Relaxed structures from a DFT study of these cases:
- N on Si's site with added H near the interface of Si4O5N2 on Si(001)
- N on Si's site near the interface of Si4O5N2 on Si(001)

They can include metastable forms and reference structures, such as a clean host or a free molecule. Learned potentials proposed many of the starting structures, and made any amorphous part.

A periodic cell (H6N23O54Si153, charge -1), relaxed in r2SCAN:
236
Lattice="11.5491 0 0 0 11.5491 0 -0.5436 -0.5228 28.8671" pbc="T T T"
O 10.926 7.291 0.152
O 3.332 11.323 0.336
O 0.423 11.353 0.306
Si 10.327 11.414 0.514
Si 9.317 3.839 0.567
O 5.18 6.031 0.602
Si 4.975 11.259 0.637
Si 2.211 3.562 0.652
Si 4.602 7.542 0.663
Si 5.207 3.289 0.825
Si 9.489 7.449 1.006
Si 2.303 7.592 1.024
Si 1.873 11.354 1.133
Si 9.592 1.791 1.823
O 5.597 8.082 1.835
Si 5.499 5.236 2.047
Si 1.826 5.528 2.027
Si 9.586 9.577 1.977
Si 5.518 1.469 2.143
Si 1.869 1.833 2.237
Si 9.41 5.514 2.229
Si 5.573 9.669 2.299
Si 1.851 9.426 2.391
Si 7.62 1.727 3.286
Si 11.39 1.864 3.422
Si 7.428 5.598 3.436
Si 11.439 5.564 3.431
Si 7.654 9.652 3.413
Si 3.681 5.564 3.519
Si 11.375 9.456 3.531
Si 3.729 1.731 3.642
Si 3.725 9.569 3.751
Si 7.543 7.606 4.73
Si 7.627 -0.064 4.843
Si 7.551 3.652 4.774
Si 11.398 7.498 4.828
Si 11.405 11.453 4.797
Si 3.741 3.692 4.934
Si 11.432 3.712 4.866
Si 3.737 7.517 4.891
Si 3.681 11.453 5.064
Si 9.529 -0.101 6.218
Si 5.684 3.679 6.243
Si 9.495 3.71 6.193
Si 1.776 7.54 6.21
Si 9.46 7.531 6.164
Si 5.68 7.56 6.206
Si 5.696 11.432 6.241
Si 1.709 -0.108 6.272
Si 1.79 3.692 6.262
Si 9.511 9.48 7.536
Si 1.775 1.785 7.638
Si 5.672 1.771 7.618
Si 9.542 1.798 7.601
Si 1.796 5.638 7.61
Si 5.694 5.636 7.582
Si 9.494 5.637 7.585
Si 1.759 9.483 7.561
Si 5.662 9.488 7.575
Si 7.608 1.786 8.935
Si 3.694 9.506 8.903
Si 7.599 9.497 8.915
Si 3.723 1.748 8.955
Si -0.103 1.752 9.027
Si 7.592 5.636 8.966
Si -0.116 5.662 8.998
Si 3.742 5.655 8.956
Si -0.126 9.492 8.953
Si 3.732 -0.167 10.333
Si 7.62 -0.129 10.288
Si -0.133 3.695 10.329
Si 3.718 3.684 10.28
Si 7.545 3.689 10.296
Si 3.728 7.619 10.305
Si 7.595 7.589 10.285
Si -0.056 7.633 10.374
Si -0.049 11.349 10.421
Si 5.692 -0.169 11.622
Si 9.46 3.654 11.635
Si 9.523 7.632 11.64
Si 5.666 7.745 11.622
Si 9.518 -0.148 11.699
Si 1.81 3.647 11.666
Si 5.614 3.699 11.664
Si 1.884 7.636 11.815
Si 1.914 11.277 11.859
Si 9.495 5.635 12.843
Si 5.538 5.755 12.825
Si 5.561 1.724 13.002
Si 1.781 5.585 12.976
Si 1.768 1.735 13.083
Si 9.443 1.77 13.074
Si 9.508 9.508 13.094
Si 5.581 9.597 13.092
Si 2.074 9.433 13.491
Si 7.515 5.818 14.023
Si -0.207 5.454 14.25
Si 3.703 5.753 14.315
Si -0.185 1.711 14.45
Si 7.455 1.744 14.389
Si -0.099 9.432 14.436
Si 7.547 9.646 14.438
Si 3.677 1.622 14.455
N 3.145 9.374 15.018
Si 7.279 3.908 15.256
Si -0.178 7.37 15.546
Si 7.486 7.598 15.567
Si 3.592 3.771 15.705
Si 3.582 11.023 15.727
Si -0.238 -0.22 15.835
Si -0.291 3.623 15.825
Si 3.561 7.738 15.767
Si 7.574 -0.04 16.03
Si 9.014 3.866 16.714
Si 5.543 4.511 16.762
Si 9.422 7.088 16.764
Si 1.651 6.895 16.911
Si 5.666 6.921 16.886
Si 1.727 0.114 17.01
H 1.903 1.605 17.021
Si 1.692 4.371 17.032
Si 5.5 -0.164 17.241
N 9.231 5.426 17.403
Si 9.608 -0.037 17.477
O 8.231 2.743 17.712
O 1.326 7.817 18.248
N 5.549 1.298 18.326
O 5.974 3.945 18.286
O 5.341 10.053 18.251
N 9.729 7.628 18.412
O 10.158 1.119 18.546
Si 6.814 2.567 18.511
O 1.944 3.705 18.526
O 6.239 6.994 18.451
O 9.433 10.231 18.47
Si 9.655 5.998 18.931
Si 1.79 -0.087 19.338
Si 9.34 8.928 19.418
O 11.083 5.426 19.45
N 3.506 -0.144 19.609
O 3.372 8.632 19.602
Si 4.383 9.906 19.578
Si 4.482 1.286 19.731
Si 1.761 8.348 19.698
Si 7.081 7.052 19.84
N 0.996 1.47 19.925
Si 10.819 1.312 20.028
O 7.328 2.274 20.015
Si 1.877 3.018 19.995
N 7.75 8.648 20.008
N 8.435 5.915 20.108
N 1.136 9.965 20.058
N 3.44 2.498 20.53
O 1.312 7.076 20.693
O 7.523 -0.324 20.782
Si 0.401 5.676 20.803
O 10.314 9.02 20.773
O 5.366 9.684 20.848
O 10.569 -0.01 20.923
O 10.108 2.498 20.892
H 6.089 6.808 20.89
O 1.28 4.269 20.955
Si 6.976 9.728 21.065
Si 7.001 1.168 21.172
Si -0.149 10.181 21.18
N 5.323 1.127 21.285
Si 8.971 5.641 21.711
Si 3.847 1.589 22.028
N 10.709 5.853 22.02
H 2.853 0.514 22.07
Si 9.203 2.667 22.248
O 8.579 4.154 22.218
O 7.936 1.657 22.399
O 8.072 6.689 22.559
O 7.305 9.273 22.603
O 0.508 10.358 22.671
Si 7.218 7.821 23.317
O 5.63 7.434 23.371
O 3.947 2.024 23.605
O 10.106 2.437 23.563
H 1.256 4.747 23.71
Si 10.94 6.161 23.702
O 10.788 7.749 24.056
Si 0.996 10.891 24.149
H 7.064 4.396 24.331
N 0.847 5.465 24.294
O 3.224 8.105 24.339
O 2.506 -0.068 24.362
O 9.638 5.537 24.463
O 0.044 0.563 24.601
Si 4.702 7.524 24.693
Si 3.584 1.039 24.89
Si 10.475 1.673 24.933
N 7.828 7.756 24.92
N 0.873 9.489 25.123
N 7.103 4.962 25.167
Si 8.378 6.094 25.318
Si 10.9 8.755 25.331
O 4.915 0.271 25.41
O 4.596 6.041 25.382
O 9.787 9.918 25.431
Si 2.191 8.509 25.546
O 9.215 0.927 25.628
N 5.374 8.633 25.825
Si 1.345 5.55 25.948
O 11.02 2.788 25.959
Si 7.057 8.839 26.038
N 7.276 10.561 26.029
O 3.042 1.962 26.107
Si 5.732 5.156 26.17
O 1.808 7.077 26.206
Si 8.906 11.016 26.257
O 2.476 4.471 26.379
Si 5.931 -0.072 26.649
O 10.882 7.912 26.706
O 2.953 9.381 26.664
N 5.102 3.682 26.791
N 8.868 6.161 26.943
Si 3.408 3.291 27.003
N 0.004 5.255 26.994
Si 4.451 9.113 27.18
O 6.49 1.311 27.289
Si -0.387 3.614 27.337
O 6.298 6.043 27.419
Si 10.461 6.51 27.416
O 7.456 8.388 27.555
O 9.241 10.998 27.847
Si 6.085 2.762 27.928
N 5.103 10.551 27.88
Si 7.631 6.803 27.955
O 0.732 2.84 28.197
O 4.387 7.898 28.226
O 9.889 3.583 28.298
O 7.441 3.447 28.485
H 1.239 7.309 28.534
N 3.202 2.987 28.719

A periodic cell (H6N23O54Si153, charge -1), relaxed in r2SCAN:
236
Lattice="11.5491 0 0 0 11.5491 0 -0.5436 -0.5228 28.8671" pbc="T T T"
O 10.902 7.286 0.16
O 0.379 11.326 0.29
O 3.286 11.296 0.315
Si 10.284 11.404 0.489
Si 9.287 3.83 0.566
O 5.131 6.006 0.587
Si 4.551 7.516 0.649
Si 4.929 11.232 0.628
Si 2.184 3.543 0.656
Si 5.188 3.268 0.829
Si 9.456 7.432 1.002
Si 2.25 7.564 1.018
Si 1.828 11.327 1.115
Si 9.537 1.769 1.798
O 5.534 8.055 1.831
Si 5.45 5.22 2.038
Si 1.764 5.501 2.029
Si 9.526 9.565 1.954
Si 5.461 1.438 2.134
Si 1.814 1.803 2.224
Si 9.351 5.499 2.224
Si 5.508 9.643 2.292
Si 1.79 9.401 2.378
Si 7.561 1.695 3.256
Si 11.324 1.827 3.398
Si 11.365 5.522 3.435
Si 7.364 5.587 3.412
Si 7.591 9.63 3.39
Si 3.621 5.53 3.508
Si 11.306 9.428 3.513
Si 3.667 1.698 3.63
Si 3.658 9.538 3.742
Si 7.467 3.627 4.719
Si 7.463 7.585 4.705
Si 7.552 -0.088 4.817
Si 11.307 7.466 4.811
Si 11.322 11.423 4.78
Si 3.66 3.655 4.921
Si 11.327 3.654 4.86
Si 3.661 7.482 4.878
Si 3.607 11.422 5.053
Si 9.361 7.498 6.148
Si 1.692 3.646 6.235
Si 5.621 3.638 6.2
Si 9.361 3.649 6.175
Si 1.685 7.494 6.179
Si 5.605 7.526 6.185
Si 1.625 11.409 6.247
Si 5.625 11.397 6.22
Si 9.438 11.414 6.202
Si 5.636 5.583 7.537
Si 9.393 5.582 7.543
Si 1.642 9.44 7.513
Si 9.378 9.45 7.518
Si 1.663 1.75 7.618
Si 5.6 1.743 7.588
Si 9.349 1.743 7.607
Si 1.703 5.59 7.578
Si 5.576 9.453 7.551
Si 3.579 9.455 8.829
Si 3.65 1.754 8.889
Si 11.28 1.778 8.949
Si 3.679 5.585 8.879
Si 7.514 5.554 8.947
Si 11.322 5.623 8.95
Si 7.481 9.444 8.938
Si 11.294 9.465 8.896
Si 7.429 1.626 9.041
Si 3.517 -0.175 10.196
Si 3.696 7.542 10.19
Si 11.176 -0.165 10.275
Si 7.485 3.607 10.292
Si 3.675 3.653 10.263
Si 11.347 3.683 10.314
Si 7.496 7.505 10.26
Si 11.35 7.597 10.305
Si 7.227 11.229 10.489
Si 1.598 -0.071 11.532
Si 9.408 3.626 11.639
Si 1.765 3.675 11.645
Si 1.802 7.573 11.595
Si 9.412 7.615 11.647
Si 5.578 7.775 11.57
Si 9.277 -0.191 11.694
Si 5.575 3.594 11.659
Si 5.036 10.957 11.924
Si 5.552 5.743 12.769
Si 2.121 9.609 12.791
Si 9.474 5.614 12.852
Si 5.5 1.555 13.011
Si 1.785 5.628 12.953
Si 9.409 1.733 13.07
Si 1.736 1.758 13.051
Si 9.345 9.503 13.128
N 3.888 9.941 13.064
Si 7.496 5.776 14.036
Si -0.19 5.483 14.237
Si 3.753 5.718 14.275
Si -0.004 9.48 14.294
Si -0.184 1.721 14.441
Si 7.439 1.688 14.387
Si 3.68 1.826 14.457
Si 4.62 9.626 14.635
Si 7.279 9.653 14.652
Si 7.327 3.842 15.282
Si -0.044 7.442 15.48
Si 7.563 7.544 15.604
Si 3.648 3.85 15.725
Si -0.111 -0.238 15.796
Si -0.229 3.654 15.825
Si 3.906 7.564 15.792
Si 3.897 -0.039 15.887
Si 7.667 0.012 16.122
Si 9.096 3.896 16.737
Si 9.561 7.141 16.742
Si 5.654 4.448 16.821
Si 1.795 6.982 16.859
Si 1.839 0.144 17.009
H 1.862 1.647 17.014
Si 1.764 4.433 17.045
Si 5.842 6.778 16.961
Si 5.665 0.057 17.4
N 9.334 5.479 17.376
Si 9.746 -0.019 17.467
O 8.36 2.849 17.844
O 1.458 7.909 18.189
O 5.436 10.182 18.27
O 6.074 4.003 18.389
N 9.811 7.675 18.403
O 10.296 1.15 18.522
N 5.721 1.415 18.526
O 2.037 3.767 18.543
O 6.289 7.007 18.533
O 9.522 10.278 18.484
Si 6.962 2.673 18.672
Si 9.726 6.043 18.919
Si 1.895 -0.018 19.352
O 11.152 5.472 19.445
Si 9.423 8.969 19.419
O 3.464 8.715 19.583
Si 4.475 9.99 19.585
N 3.606 -0.052 19.655
Si 1.853 8.416 19.665
Si 4.583 1.375 19.844
N 1.093 1.528 19.934
Si 7.165 7.099 19.889
Si 10.917 1.355 20.023
Si 1.964 3.085 20.018
N 7.835 8.701 20.021
N 1.226 10.025 20.05
N 8.514 5.955 20.107
O 7.457 2.383 20.18
N 3.515 2.577 20.605
O 1.379 7.139 20.645
O 7.584 -0.263 20.842
Si 0.469 5.739 20.796
O 10.407 9.054 20.765
O 10.656 0.03 20.908
O 10.192 2.526 20.893
O 5.445 9.739 20.857
O 1.353 4.337 20.963
H 6.188 6.874 20.955
Si 7.053 9.774 21.087
Si -0.064 10.22 21.171
Si 7.08 1.225 21.279
N 5.399 1.212 21.406
Si 9.042 5.668 21.71
N 10.775 5.898 22.017
H 2.915 0.571 22.11
Si 3.896 1.659 22.108
O 8.666 4.179 22.216
Si 9.298 2.695 22.258
O 8.048 1.674 22.495
O 8.122 6.703 22.556
O 7.355 9.283 22.618
O 0.563 10.385 22.672
Si 7.249 7.824 23.315
O 5.658 7.44 23.363
O 10.226 2.471 23.556
O 3.948 2.081 23.686
H 1.277 4.745 23.725
Si 10.97 6.169 23.71
O 10.807 7.752 24.069
Si 1.017 10.896 24.165
H 7.079 4.38 24.324
N 0.865 5.462 24.308
O 3.233 8.084 24.331
O 2.524 -0.06 24.375
O 9.659 5.54 24.455
O 0.063 0.557 24.64
Si 4.717 7.509 24.68
Si 3.582 1.048 24.932
Si 10.493 1.677 24.934
N 7.842 7.746 24.922
N 0.884 9.487 25.126
N 7.116 4.944 25.162
Si 8.39 6.082 25.312
Si 10.909 8.759 25.342
O 4.913 0.271 25.431
O 4.608 6.017 25.353
O 9.791 9.919 25.423
Si 2.201 8.5 25.537
O 9.202 0.925 25.569
N 5.38 8.608 25.825
O 10.985 2.787 25.988
Si 1.348 5.548 25.965
Si 7.062 8.825 26.036
N 7.269 10.549 26.021
O 3.021 1.943 26.157
Si 5.735 5.134 26.157
O 1.811 7.077 26.213
Si 8.897 11.023 26.226
O 2.478 4.47 26.394
O 2.964 9.379 26.645
Si 5.928 -0.091 26.662
O 10.877 7.916 26.718
N 5.093 3.666 26.791
N 8.868 6.149 26.939
Si 3.397 3.286 27.023
N 0.003 5.257 27.006
Si 4.452 9.088 27.175
O 6.486 1.288 27.309
Si -0.4 3.618 27.355
O 6.289 6.028 27.407
Si 10.455 6.511 27.424
O 7.454 8.374 27.553
O 9.224 11.023 27.817
Si 6.072 2.746 27.929
Si 7.622 6.785 27.944
N 5.097 10.523 27.887
O 0.723 2.826 28.191
O 4.354 7.868 28.214
O 9.892 3.604 28.337
O 7.432 3.442 28.456
H 1.193 7.283 28.527
N 3.182 2.983 28.735

A periodic cell (H6N23O54Si153, charge -1), relaxed in r2SCAN:
236
Lattice="11.5491 0 0 0 11.5491 0 -0.5436 -0.5228 28.8671" pbc="T T T"
O 10.916 7.302 0.161
O 0.399 11.378 0.311
O 3.305 11.351 0.333
Si 10.303 11.431 0.512
Si 9.303 3.85 0.572
O 5.139 6.041 0.6
Si 4.949 11.267 0.629
Si 2.198 3.567 0.652
Si 4.57 7.556 0.663
Si 5.195 3.292 0.83
Si 9.474 7.465 1.006
Si 2.27 7.615 1.025
Si 1.848 11.378 1.135
Si 9.562 1.807 1.825
O 5.555 8.093 1.846
Si 5.466 5.251 2.044
Si 1.793 5.545 2.022
Si 9.555 9.597 1.971
Si 5.488 1.475 2.151
Si 9.38 5.533 2.228
Si 1.836 1.854 2.251
Si 5.535 9.685 2.296
Si 1.817 9.45 2.393
Si 7.587 1.755 3.287
Si 11.347 1.893 3.433
Si 7.391 5.633 3.42
Si 11.401 5.589 3.433
Si 7.618 9.682 3.403
Si 3.646 5.586 3.514
Si 11.337 9.487 3.531
Si 3.698 1.757 3.648
Si 3.689 9.598 3.752
Si 7.498 7.638 4.717
Si 11.355 -0.067 4.806
Si 7.585 -0.036 4.838
Si 7.503 3.695 4.759
Si 11.351 7.528 4.826
Si 3.696 3.723 4.936
Si 11.366 3.747 4.88
Si 3.696 7.543 4.884
Si 3.638 -0.069 5.068
Si 5.657 -0.082 6.238
Si 9.473 -0.062 6.228
Si 5.647 3.722 6.234
Si 9.412 3.769 6.211
Si 1.732 7.572 6.199
Si 5.638 7.594 6.196
Si 9.405 7.574 6.158
Si 1.662 -0.073 6.272
Si 1.734 3.73 6.254
Si 1.704 9.513 7.55
Si 9.441 9.513 7.543
Si 1.711 1.83 7.626
Si 5.628 1.816 7.605
Si 9.45 1.85 7.601
Si 1.737 5.676 7.602
Si 5.649 5.677 7.578
Si 9.415 5.709 7.612
Si 5.613 9.521 7.565
Si 3.675 1.822 8.917
Si 3.692 5.684 8.931
Si 3.644 9.545 8.883
Si 7.526 9.53 8.936
Si 11.362 9.528 8.933
Si 7.529 1.822 8.972
Si 11.361 1.84 8.991
Si 7.508 5.717 9.016
Si 11.373 5.719 8.993
Si -0.181 -0.117 10.328
Si 3.656 -0.094 10.264
Si 7.527 -0.115 10.329
Si 3.68 3.735 10.278
Si 7.504 3.748 10.311
Si -0.172 3.763 10.331
Si 3.653 7.644 10.267
Si -0.13 7.681 10.375
Si 7.478 7.676 10.382
Si 5.557 -0.081 11.64
Si 9.428 3.689 11.641
Si 1.771 -0.093 11.674
Si 9.451 -0.141 11.7
Si 1.778 3.754 11.67
Si 5.578 3.777 11.667
Si 9.458 7.656 11.669
Si 5.484 7.774 11.723
Si 1.834 7.69 11.775
Si 9.464 5.654 12.874
Si 5.469 5.776 12.919
Si 1.753 1.822 13.047
Si 5.544 1.819 13.006
Si 1.797 5.67 13.029
Si 9.434 1.78 13.053
Si 9.453 9.52 13.123
Si 2.105 9.671 13.18
Si 5.296 9.72 13.191
N 3.702 10.088 13.991
Si 7.484 5.809 14.06
Si -0.212 5.468 14.257
Si -0.185 1.716 14.421
Si 7.467 1.725 14.367
Si 3.665 1.792 14.436
Si -0.022 9.44 14.421
Si 3.68 5.786 14.464
Si 7.421 9.612 14.53
Si 7.297 3.861 15.263
Si 3.729 11.185 15.476
Si -0.088 7.371 15.564
Si 3.588 3.79 15.744
Si 7.462 7.54 15.656
Si -0.182 -0.219 15.811
Si -0.279 3.604 15.814
Si 7.614 -0.043 16.035
Si 3.718 7.625 16.023
Si 9.047 3.842 16.707
Si 5.599 4.396 16.796
Si 9.481 7.075 16.766
Si 1.843 -0.012 16.913
H 2.066 1.476 16.975
Si 5.694 6.731 16.999
Si 1.726 6.805 16.958
Si 1.673 4.333 17.059
Si 5.542 -0.172 17.195
N 9.282 5.402 17.397
Si 9.663 -0.081 17.464
O 8.283 2.702 17.703
O 5.34 10.027 18.165
N 5.598 1.242 18.328
O 6.017 3.855 18.333
O 1.315 7.72 18.282
N 9.785 7.589 18.42
O 10.196 1.078 18.531
Si 6.877 2.494 18.517
O 1.953 3.623 18.527
O 9.476 10.186 18.451
O 6.262 6.87 18.551
Si 9.705 5.96 18.935
Si 1.84 -0.159 19.29
Si 9.388 8.888 19.416
O 11.124 5.378 19.466
Si 4.417 9.854 19.512
N 3.548 -0.192 19.584
O 3.401 8.584 19.566
Si 4.525 1.234 19.725
Si 1.794 8.286 19.701
N 1.04 1.391 19.882
Si 7.14 6.992 19.894
Si 10.863 1.261 20.01
O 7.412 2.19 20.009
Si 1.91 2.95 19.993
N 7.8 8.598 20
N 1.175 9.914 20.045
N 8.496 5.87 20.126
N 3.472 2.437 20.53
O 1.363 7.021 20.724
Si 0.446 5.622 20.818
O 10.357 8.982 20.775
O 5.407 9.636 20.776
O 7.57 11.166 20.788
O 10.598 -0.055 20.905
O 10.168 2.452 20.884
O 1.313 4.201 20.961
H 6.176 6.783 20.977
Si 7.008 9.673 21.043
Si 7.053 1.109 21.174
Si -0.105 10.147 21.171
N 5.373 1.089 21.28
Si 9.018 5.592 21.727
Si 3.89 1.537 22.022
N 10.752 5.807 22.039
H 2.924 0.436 22.07
Si 9.253 2.619 22.235
O 8.621 4.102 22.218
O 7.992 1.602 22.398
O 8.11 6.635 22.582
O 7.305 9.216 22.587
O 0.54 10.347 22.666
Si 7.231 7.771 23.312
O 5.641 7.386 23.38
O 3.965 1.998 23.595
O 10.158 2.404 23.551
H 1.293 4.747 23.733
Si 10.959 6.136 23.717
O 10.794 7.727 24.061
Si 1.011 10.873 24.15
H 7.073 4.371 24.349
N 0.865 5.452 24.318
O 3.229 8.079 24.342
O 2.519 -0.085 24.368
O 9.658 5.513 24.483
O 0.062 0.539 24.628
Si 4.709 7.5 24.696
Si 3.593 1.029 24.887
Si 10.492 1.654 24.936
N 7.835 7.735 24.92
N 0.878 9.469 25.12
N 7.111 4.943 25.181
Si 8.389 6.075 25.325
Si 10.905 8.739 25.331
O 4.924 0.267 25.415
O 4.598 6.022 25.395
O 9.789 9.903 25.435
Si 2.197 8.494 25.547
O 9.219 0.913 25.612
N 5.378 8.619 25.822
O 11.006 2.78 25.967
Si 1.351 5.544 25.97
Si 7.061 8.827 26.028
N 7.276 10.55 26.025
O 3.046 1.957 26.1
Si 5.737 5.142 26.18
O 1.818 7.07 26.229
Si 8.906 11.007 26.249
O 2.479 4.464 26.398
Si 5.936 -0.079 26.652
O 10.884 7.902 26.709
O 2.958 9.379 26.655
N 5.101 3.668 26.799
Si 3.408 3.279 27.006
N 0.006 5.25 27.012
N 8.869 6.151 26.953
Si 4.455 9.108 27.174
O 6.494 1.299 27.304
Si -0.395 3.608 27.342
O 6.296 6.032 27.43
Si 10.46 6.506 27.427
O 7.456 8.382 27.547
O 9.229 11.006 27.843
Si 6.082 2.752 27.936
N 5.096 10.548 27.882
Si 7.628 6.8 27.954
O 0.723 2.828 28.199
O 4.381 7.898 28.225
O 9.888 3.586 28.314
O 7.433 3.45 28.483
H 1.207 7.341 28.537
N 3.192 2.981 28.724

A periodic cell (H6N23O54Si153, net moment 1 μB), relaxed in r2SCAN:
236
Lattice="11.5491 0 0 0 11.5491 0 -0.5436 -0.5228 28.8671" pbc="T T T"
O 10.921 7.29 0.158
O 3.326 11.325 0.34
O 0.416 11.352 0.31
Si 10.32 11.414 0.511
Si 2.207 3.558 0.649
Si 9.311 3.84 0.57
O 5.177 6.029 0.606
Si 4.969 11.257 0.635
Si 4.596 7.539 0.665
Si 5.204 3.288 0.824
Si 9.481 7.447 1.006
Si 2.295 7.587 1.022
Si 1.866 11.352 1.132
Si 9.584 1.79 1.822
O 5.584 8.077 1.846
Si 5.493 5.234 2.049
Si 1.817 5.524 2.027
Si 9.578 9.575 1.974
Si 5.512 1.467 2.143
Si 1.861 1.831 2.238
Si 9.401 5.514 2.233
Si 5.564 9.668 2.297
Si 1.843 9.422 2.388
Si 7.613 1.726 3.284
Si 11.381 1.862 3.421
Si 7.42 5.597 3.438
Si 11.43 5.561 3.433
Si 7.646 9.651 3.409
Si 3.672 5.561 3.517
Si 11.366 9.453 3.526
Si 3.722 1.73 3.639
Si 3.716 9.569 3.748
Si 7.534 7.606 4.727
Si 7.619 -0.065 4.838
Si 7.543 3.651 4.773
Si 11.389 7.497 4.825
Si 11.397 11.45 4.793
Si 3.733 3.689 4.931
Si 11.42 3.707 4.868
Si 3.729 7.516 4.886
Si 3.672 11.452 5.06
Si 9.52 -0.104 6.213
Si 5.675 3.676 6.239
Si 9.482 3.705 6.2
Si 1.768 7.538 6.204
Si 9.45 7.531 6.161
Si 5.671 7.558 6.2
Si 5.689 11.43 6.234
Si 1.7 -0.11 6.267
Si 1.78 3.688 6.257
Si 9.502 9.48 7.534
Si 1.764 1.783 7.632
Si 5.662 1.766 7.614
Si 9.53 1.787 7.605
Si 1.785 5.636 7.601
Si 5.684 5.634 7.576
Si 9.487 5.639 7.583
Si 1.747 9.482 7.553
Si 5.653 9.486 7.566
Si 3.712 1.751 8.946
Si 7.591 1.779 8.939
Si 3.731 5.645 8.944
Si -0.135 9.491 8.948
Si 3.685 9.504 8.889
Si 7.585 9.496 8.91
Si -0.11 1.752 9.023
Si 7.58 5.628 8.96
Si -0.123 5.66 8.993
Si 3.703 -0.171 10.315
Si 7.61 -0.14 10.297
Si -0.139 3.695 10.323
Si 3.709 3.681 10.277
Si 7.542 3.685 10.297
Si 3.701 7.615 10.284
Si 7.602 7.587 10.272
Si -0.065 7.633 10.367
Si -0.063 11.349 10.413
Si 5.651 -0.124 11.614
Si 9.459 3.653 11.632
Si 9.519 7.625 11.641
Si 5.647 7.668 11.585
Si 9.511 -0.14 11.703
Si 1.801 3.65 11.659
Si 5.609 3.689 11.655
Si 1.873 7.626 11.808
Si 1.898 11.296 11.85
Si 9.5 5.63 12.843
Si 5.544 5.722 12.843
Si 5.559 1.741 13.026
Si 1.778 5.581 12.974
Si 5.802 9.561 12.98
Si 1.762 1.747 13.083
Si 9.446 1.777 13.079
Si 9.52 9.509 13.082
Si 2.053 9.441 13.465
Si 7.526 5.813 14.024
Si -0.204 5.455 14.253
Si 3.699 5.742 14.31
Si 7.464 1.749 14.396
Si 3.668 1.642 14.457
Si -0.181 1.719 14.456
Si -0.104 9.436 14.451
Si 7.608 9.643 14.507
N 3.277 9.398 14.882
Si 7.285 3.911 15.267
Si -0.172 7.37 15.548
Si 7.503 7.577 15.581
Si 3.596 3.777 15.716
Si 3.594 7.747 15.73
Si 3.59 11.038 15.715
Si -0.235 -0.211 15.839
Si -0.286 3.631 15.835
Si 7.584 -0.016 16.053
Si 9.021 3.868 16.725
Si 5.548 4.513 16.77
Si 9.439 7.086 16.782
Si 1.671 6.924 16.902
Si 5.678 6.924 16.895
Si 1.732 0.091 17.017
H 1.946 1.578 17
Si 1.701 4.381 17.039
Si 5.506 -0.158 17.254
N 9.239 5.427 17.41
Si 9.62 -0.036 17.492
O 8.232 2.741 17.71
O 1.342 7.843 18.234
O 5.341 10.053 18.245
N 5.551 1.303 18.326
O 5.98 3.948 18.29
N 9.74 7.628 18.421
O 10.166 1.125 18.547
Si 6.818 2.569 18.519
O 1.952 3.709 18.525
O 6.242 7.001 18.455
O 9.438 10.227 18.468
Si 9.66 5.997 18.945
Si 1.796 -0.086 19.351
Si 9.346 8.928 19.428
O 11.089 5.422 19.451
N 3.513 -0.141 19.603
O 3.379 8.635 19.6
Si 4.389 9.907 19.581
Si 4.486 1.29 19.74
Si 1.766 8.354 19.7
N 1.003 1.472 19.919
Si 7.084 7.054 19.852
Si 10.825 1.317 20.035
O 7.334 2.273 20.018
Si 1.885 3.023 19.999
N 7.754 8.65 20.01
N 8.435 5.915 20.113
N 1.141 9.968 20.064
N 3.445 2.501 20.532
O 1.313 7.077 20.679
O 7.529 -0.322 20.782
Si 0.404 5.677 20.808
O 10.32 9.024 20.777
O 5.373 9.688 20.845
O 10.573 -0.008 20.919
O 10.113 2.502 20.893
H 6.084 6.81 20.892
O 1.286 4.27 20.954
Si 6.983 9.731 21.072
Si 7.007 1.169 21.179
Si -0.144 10.185 21.191
N 5.328 1.13 21.287
Si 8.973 5.643 21.721
Si 3.852 1.591 22.037
N 10.713 5.857 22.022
H 2.859 0.515 22.069
O 8.582 4.155 22.219
Si 9.21 2.67 22.254
O 7.943 1.659 22.402
O 8.069 6.695 22.555
O 7.309 9.276 22.607
O 0.509 10.367 22.676
Si 7.217 7.823 23.323
O 5.629 7.439 23.372
O 3.951 2.026 23.61
O 10.117 2.435 23.562
H 1.23 4.716 23.731
Si 10.942 6.161 23.708
O 10.793 7.749 24.063
Si 0.996 10.895 24.16
H 7.066 4.389 24.336
N 0.847 5.462 24.297
O 3.223 8.107 24.341
O 2.508 -0.066 24.362
O 9.633 5.538 24.457
O 0.047 0.568 24.614
Si 4.7 7.524 24.695
Si 3.584 1.039 24.896
Si 10.473 1.674 24.939
N 7.828 7.756 24.924
N 0.872 9.492 25.129
N 7.101 4.961 25.168
Si 8.376 6.092 25.321
Si 10.9 8.757 25.338
O 4.914 0.271 25.415
O 4.594 6.039 25.381
O 9.785 9.919 25.433
Si 2.191 8.51 25.548
O 9.209 0.927 25.623
N 5.373 8.63 25.83
O 11.003 2.796 25.965
Si 1.344 5.55 25.953
Si 7.056 8.838 26.043
N 7.273 10.559 26.031
O 3.038 1.963 26.11
Si 5.729 5.155 26.169
O 1.803 7.079 26.206
Si 8.902 11.017 26.255
O 2.475 4.472 26.384
Si 5.93 -0.073 26.652
O 10.878 7.915 26.714
O 2.951 9.379 26.669
N 5.099 3.681 26.793
N 8.867 6.158 26.945
Si 3.405 3.292 27.003
N 0.004 5.257 27.002
Si 4.45 9.111 27.182
O 6.489 1.309 27.295
Si -0.391 3.617 27.343
O 6.294 6.042 27.42
Si 10.459 6.511 27.421
O 7.455 8.386 27.559
O 9.237 11.002 27.846
Si 6.084 2.762 27.927
N 5.101 10.55 27.883
Si 7.628 6.8 27.953
O 0.73 2.835 28.195
O 4.385 7.898 28.233
O 9.895 3.592 28.317
O 7.439 3.448 28.485
H 1.231 7.304 28.533
N 3.199 2.987 28.722
